Q: What does PET-OMAD-S (machine-learned potential) give for HfTi3Rh4As4 (space group P-43m)?
A: The isotropic shear modulus μ (Hill approximation) is 56.71 GPa, the polycrystalline Young's modulus (Hill) is 151.9 GPa, the highest phonon frequency at q = 0 for the cell used in the calculation is 275.5 cm^-1, the excess enthalpy over a mechanical mixture of F$\bar{4}$3m TiRhAs and F$\bar{4}$3m HfRhAs is 5.455 meV/atom, the Poisson's ratio (Voigt–Reuss–Hill average) is 0.339 and the polycrystalline longitudinal elastic wave velocity v$_l$ is 5.252 km s⁻¹.

Task: estimate the DFT (r2SCAN) result for LaYO2 (space group R-3m).
Answer: isotropic shear modulus μ (Hill approximation) 43.67 GPa, polycrystalline Young's modulus (Hill) 114.3 GPa, elastic stiffness constant C$_{11}$ 144.7 GPa, elastic stiffness constant C$_{12}$ 61.68 GPa, elastic stiffness constant C$_{13}$ 70.29 GPa and elastic stiffness constant C$_{33}$ 219.2 GPa

Task: estimate the Stillinger-Weber (force field) result for CdHgSe$_3$Zn (space group Cm).
Answer: isotropic shear modulus μ (Hill approximation) 25.26 GPa, polycrystalline Young's modulus (Hill) 66.07 GPa, highest phonon frequency at q = 0 for the cell used in the calculation 313.1 cm^-1, excess enthalpy over a mechanical mixture of P3m1 Hg$_2$ZnSe$_3$ and P3m1 Cd$_2$ZnSe$_3$ 0.132 meV/atom, Poisson's ratio (Voigt–Reuss–Hill average) 0.308 and polycrystalline longitudinal elastic wave velocity v$_l$ 3.729 km s⁻¹

Q: What does DFT-PBEsol give for GeMoSi (space group P3$_2$12)?
A: The isotropic shear modulus μ (Hill approximation) is 136.0 GPa, the polycrystalline Young's modulus (Hill) is 332.5 GPa, the highest phonon frequency at q = 0 for the cell used in the calculation is 355.7 cm^-1, the excess enthalpy over a mechanical mixture of P6222 MoSi$_2$ and P6222 MoGe$_2$ is 28.45 meV/atom, the Poisson's ratio (Voigt–Reuss–Hill average) is 0.222 and the polycrystalline longitudinal elastic wave velocity v$_l$ is 7.003 km s⁻¹.

Task: estimate the MACE-MPA-0 (machine-learned potential) result for YCoF6 (space group R-3).
Answer: isotropic shear modulus μ (Hill approximation) 13.42 GPa, polycrystalline Young's modulus (Hill) 22.98 GPa, elastic stiffness constant C$_{11}$ 30.34 GPa, elastic stiffness constant C$_{12}$ -20.48 GPa, elastic stiffness constant C$_{13}$ 0.42 GPa and elastic stiffness constant C$_{33}$ 44.95 GPa

Task: estimate the rVV10 result for S$_6$Sn$_2$Zr (space group R$\bar{3}$).
Answer: isotropic shear modulus μ (Hill approximation) 17.84 GPa, polycrystalline Young's modulus (Hill) 45.68 GPa, elastic stiffness constant C$_{11}$ 102.0 GPa, elastic stiffness constant C$_{12}$ 35.42 GPa and elastic stiffness constant C$_{13}$ 14.88 GPa

Q: What does SG4 give for F$_3$FrK$_2$ (space group P$\bar{3}$m1)?
A: The isotropic shear modulus μ (Hill approximation) is 14.06 GPa, the polycrystalline Young's modulus (Hill) is 35.77 GPa, the elastic stiffness constant C$_{11}$ is 44.17 GPa, the elastic stiffness constant C$_{12}$ is 16.44 GPa and the elastic stiffness constant C$_{13}$ is 18.30 GPa.

Task: estimate the PET-OMat-S (machine-learned potential) result for Al$_3$In$_2$P$_4$Sb (space group R3m).
Answer: isotropic shear modulus μ (Hill approximation) 32.76 GPa, polycrystalline Young's modulus (Hill) 83.72 GPa, elastic stiffness constant C$_{11}$ 109.5 GPa, elastic stiffness constant C$_{12}$ 39.36 GPa, elastic stiffness constant C$_{13}$ 35.83 GPa and elastic stiffness constant C$_{33}$ 125.1 GPa

Task: estimate the DFT-PBEsol result for Sn2AuI7 (space group P-1).
Answer: isotropic shear modulus μ (Hill approximation) 8.63 GPa, polycrystalline Young's modulus (Hill) 21.63 GPa, highest phonon frequency at q = 0 for the cell used in the calculation 186.6 cm^-1, Poisson's ratio (Voigt–Reuss–Hill average) 0.253, polycrystalline longitudinal elastic wave velocity v$_l$ 2.090 km s⁻¹ and speed of sound (shear waves, polycrystal) 1.201 km s⁻¹

Task: estimate the hybrid DFT (HSE06) result for BiCoS (space group Pmn2$_1$).
Answer: isotropic shear modulus μ (Hill approximation) 75.22 GPa, polycrystalline Young's modulus (Hill) 182.2 GPa, Poisson's ratio (Voigt–Reuss–Hill average) 0.211, polycrystalline longitudinal elastic wave velocity v$_l$ 4.729 km s⁻¹, speed of sound (shear waves, polycrystal) 2.862 km s⁻¹ and elastic Debye temperature θ$_D$ 358.8 K

Task: estimate the DFT-PBEsol result for H$_2$NaPtRb (space group R3m).
Answer: isotropic shear modulus μ (Hill approximation) 4.62 GPa, polycrystalline Young's modulus (Hill) 12.37 GPa, elastic stiffness constant C$_{11}$ 24.04 GPa, elastic stiffness constant C$_{12}$ 13.99 GPa and elastic stiffness constant C$_{13}$ 7.42 GPa

Q: What does DFT-PBEsol give for BiF$_6$K (space group P312)?
A: The isotropic shear modulus μ (Hill approximation) is 3.54 GPa, the polycrystalline Young's modulus (Hill) is 9.43 GPa, the elastic stiffness constant C$_{11}$ is 10.20 GPa, the elastic stiffness constant C$_{12}$ is 6.56 GPa and the elastic stiffness constant C$_{13}$ is 10.36 GPa.